At the HSE06+D3(BJ) level, trigonal TlGaSTe in P3m1, No. 156 shows a theoretical band gap of 0.00 eV.
According to DFT-HSE06, CdHfF6 in R-3 (on the lattice of CoHfF6) has a theoretical smallest direct gap of 8.410 eV.
According to HSE06+D3, trigonal ScSiSe3 in P-31m, No. 162 (in the unit cell of ScSiTe3) has a stiffness matrix element C33 of 1.54 GPa, a stiffness matrix element C44 of 3.87 GPa and a Poisson's ratio νH in the Hill approximation of 0.073.
At the PET-MAD-S 1.6+D3(BJ) (machine-learned potential) level, K2AgF3 in P-3m1 (remark: without LO-TO splitting) shows an ω_max(Γ) of 295 cm-1.
According to DFT-r2SCAN, rhombohedral ScZn2SbO6 in R3, No. 146 has a theoretical smallest direct gap of 3.278 eV.
At the r2SCAN+rVV10 level, TaWS2Te2 in P3m1 shows a density of electronic states g(E) within roughly 0.4 eV on either side of the Fermi level of 0.472 states/eV per atom.
According to PET-MAD-S 1.6 (machine-learned potential), hexagonal HfCo6Ge6 in P6/mmm, No. 191 (+1.6% (10-10) biaxial strain, out-of-plane dimension fixed) has a strain energy Es of 8.533 meV atom⁻¹ and an average in-plane normal stress (+ tensile, − compressive) of 6.399 GPa.
According to DFT-HSE06, tetragonal Ti2FeCu9 in P4/mmm, No. 123 (remark: doubtful: it relaxed to a cell whose proportions differ from the given one's by over 8%) has a theoretical band gap of 0.00 eV.
According to DFT-PBEsol, Sc2InS in R-3m (-1.5% uniaxial strain along [1-100]) has a density of electronic states g(E) within roughly 0.2 eV on either side of the Fermi level of 0.495 states/eV per atom, a ⟨vF⟩ of 4.047 10⁵ m/s, a strain energy Es of 1.370 meV atom⁻¹ and a uniaxial stress (+ tensile, − compressive) of -1.509 GPa.
At the DFT-PBEsol level, orthorhombic NaH6PO6 in P212121, No. 19 shows a theoretical smallest direct gap of 5.379 eV.
At the rSCAN level, Cd2ZnS2Se in I4mm shows a theoretical smallest direct gap of 1.156 eV.
At the DFT-r2SCAN level, monoclinic CsRbLiSb in P21/m, No. 11 shows a bulk modulus B of 13 GPa.
At the DFT-r2SCAN level, monoclinic ordered Cs0.5K0.5AuCl4 in C2, No. 5 ([010]–[001] shear strain: +3%) shows a strain energy Es of 0.737 meV atom⁻¹ and a shearing stress of 0.254 GPa.
At the rVV10 level, trigonal ordered W0.75Mo0.25S1.5Se0.5 in P3m1, No. 156 shows a lattice parameter a of 3.247 Å, a c-axis lattice parameter of 25.30 Å, a ρ of 7.173 g/cm3 and an average nearest-neighbor distance of 2.462 Å.
According to HSE12s, cubic Sr2ZrTaO6 in Fm-3m, No. 225 (uniaxially strained by -1.5% along [110]) has a density of electronic states g(E) within roughly 0.2 eV on either side of the Fermi level of 0.181 states/eV per atom.
According to DFT-PBEsol, rhombohedral Sc4SeTe2 in R-3m, No. 166 (biaxial ε∥ = +0.5%, (11-20) plane) has a V/N of 23.7 A^3/atom.
At the PET-OMat-S (machine-learned potential) level, tetragonal MnAl3 in P42/mnm, No. 136 (+1.6% (001) biaxial strain, out-of-plane dimension fixed) shows a strain energy Es of 5.593 meV atom⁻¹ and an average in-plane normal stress (+ tensile, − compressive) of 3.346 GPa.
At the DFT-PBEsol level, tetragonal Fe2PtNi9 in P4/mmm, No. 123 shows a density of electronic states g(E) within roughly 0.4 eV on either side of the Fermi level of 1.083 states/eV per atom, a spin polarisation in the vicinity of the Fermi level of -49.44 % and a maximum atom-resolved spin moment of 2.828 Bohr magnetons.
At the PET-OMat-S (machine-learned potential) level, rhombohedral Sc5AgSeS7 in R3m, No. 160 shows an enthalpy of formation of -1.67 eV/atom.
According to DFT-HSE06, cubic RbVN2 in Fd-3m, No. 227 has a V/N of 17.3 A^3/atom.
According to r2SCAN+rVV10, monoclinic Al3Ga3S6TeSe2 in Cm, No. 8 has a hole eff. mass (directional harmonic avg.) of 0.740 m_0.
At the DFT-HSE06 level, NaBaHgBi in F-43m shows a V/N of 33.9 A^3/atom.
According to DFT-HSE06, Zn2In2GaGe in P-1 (P-1 order with 33% unlike pairs) has a theoretical band gap of 0.00 eV.
At the DFT-PBEsol level, AuAg2Sn3 in P63/mmc (on the lattice of AuCu2Sn3) shows a theoretical band gap of 0.00 eV.